{"compound": "ZB gallium arsenide", "system": "Au on the Ga site, charge state 0, 2 unpaired spins, defect concentration 1e20 cm⁻³", "method": "PBEsol (partly with r2SCAN force constants) + T-matrix and Boltzmann transport", "remark": "the same calculation in r2SCAN missed its lab check; leaves out scattering by the defect's spin or reorientation; rough, as its electronic state depends on the k-points", "average rate of phonon scattering by defects at 0.5 THz from bond-stiffness changes alone [ns⁻¹]": 0.36, "average rate of phonon scattering by defects at 1 THz from bond-stiffness changes alone [ns⁻¹]": 14, "average rate of phonon scattering by defects at 1.5 THz from bond-stiffness changes alone [ns⁻¹]": 110, "average rate of phonon scattering by defects at 2 THz from bond-stiffness changes alone [ns⁻¹]": 63, "average rate of phonon scattering by defects at 3 THz from bond-stiffness changes alone [ns⁻¹]": 50, "average rate of phonon scattering by defects at 4 THz from bond-stiffness changes alone [ns⁻¹]": 6.5}
{"compound": "zinc-blende Ge0.5Si0.5", "system": "Cr in an interstitial position, ordered configuration, +1 charge state, 5 unpaired spins, carrier scattering excluded, defect density 1e20 cm⁻³", "method": "r2SCAN + T-matrix and Boltzmann transport", "remark": "this method missed its lab check on dopants that give free carriers; leaves out scattering by the defect's spin or reorientation; the real, disordered material conducts heat much less well", "average rate of phonon scattering by defects at 0.5 THz from bond-stiffness changes alone [ns⁻¹]": 0.0024, "average rate of phonon scattering by defects at 1 THz from bond-stiffness changes alone [ns⁻¹]": 0.037, "average rate of phonon scattering by defects at 1.5 THz from bond-stiffness changes alone [ns⁻¹]": 0.20, "average rate of phonon scattering by defects at 2 THz from bond-stiffness changes alone [ns⁻¹]": 0.84, "average rate of phonon scattering by defects at 3 THz from bond-stiffness changes alone [ns⁻¹]": 14, "average rate of phonon scattering by defects at 4 THz from bond-stiffness changes alone [ns⁻¹]": 22}